Computed values

1. alpha-magnesium arsenide, Mg$_{\mathrm{i}}$ center: hybrid DFT (HSE06) (remark: further charges may be stable) transition level above valence band (+2/+1) 1.91 eV, transition level below conduction band (+2/+1) 0.14 eV, transition level above valence band (+1/0) 2.02 eV, transition level below conduction band (+1/0) 0.03 eV
2. wurtzite zinc oxide, migration of the Ti interstitial, q=+4: DFT (r2SCAN) (remark: In r2SCAN a form with the displaced host atom further from the guest, or the host further rearranged, lies up to 0.5 eV below the lowest compact form; this method missed its lab check) migration barrier (within the (0 0 1) plane) 1.32 eV